Simulation summary

Sc₂SbO₂ in I4/mmm by r2SCAN meta-GGA => shear modulus 35 GPa, Young's modulus 94 GPa
As₃Te₂ in R3̄m by G0W0@r²SCAN => lifetime of electrons at 2 eV by G0W0 12.4 fs, inelastic mean free path of electrons at 2 eV by G0W0 11.0 nm, inelastic mean free path of electrons at 5 eV by G0W0 1.9 nm, lifetime of holes at 2 eV by G0W0 5.5 fs, inelastic mean free path of holes at 2 eV by G0W0 4.5 nm
Ba₃Nb₂O₇ in I4/mmm by r2SCAN meta-GGA => spin polarisation of the current, negative for the minority spin 0.00 %, lowest plasma frequency of any direction 0.94 eV, highest plasma frequency of any direction 3.99 eV, resistivity times mean free path 24.4 10⁻¹⁶ Ω m², resistivity times mean free path, along the best axis 16.8 10⁻¹⁶ Ω m², resistivity times mean free path, along the worst axis 258.7 10⁻¹⁶ Ω m²
Zn₄SbTe₂I in I4̄2m by r2SCAN meta-GGA => density 5.35 g/cm³, energy above competing phases 13 meV/atom, cohesive energy 2.19 eV/atom
4H-GaP by r2SCAN meta-GGA => density 4.13 g/cm³, energy above competing phases -454 meV/atom, cohesive energy 3.63 eV/atom [expt.: GaP (F-43m): density = 4.13 g/cm³ (theoretical density), cohesive energy = 3.56 eV per atom (bulk 3D crystal)]
Hg(IO3)2 in P3 by r²SCAN+rVV10 => calculated least direct gap 3.18 eV
LiCu6In3Hf2O12 in P-31m by r2SCAN meta-GGA => calculated band gap 0.99 eV
CsAgIn2Te4 in P3121 by r²SCAN+rVV10 => bulk modulus 24 GPa
CaFeSn(PO4)3 in R3c by r²SCAN+U => net moment 0.00 μB per atom
(C2H6)(CH4)(HCl)2(PCl2F) in P-1 by G0W0@r²SCAN => calculated least direct gap by G0W0, before the exciton 8.35 eV
Ca2MnO4 in I41/acd by PBEsol+U => electronic permittivity 6.09, lowest optical vibration at Γ 56 cm⁻¹, highest vibration at Γ, with the longitudinal shift 810 cm⁻¹, lowest polar vibration 121 cm⁻¹, static birefringence 1.49
Ba₃CdCo₂O₆ in C2 by Boltzmann equation in r²SCAN+U (remark: without scattering by spins) => ratio of the best direction's lattice thermal conductivity to the worst's at 300 K by the Boltzmann equation in r2SCAN+U 1.14, lattice thermal conductivity in its worst direction at 300 K by the Boltzmann equation in r2SCAN+U 1.22 W/(m K), mean lattice thermal conductivity in r2SCAN+U at 300 K 1.34 W/(m K)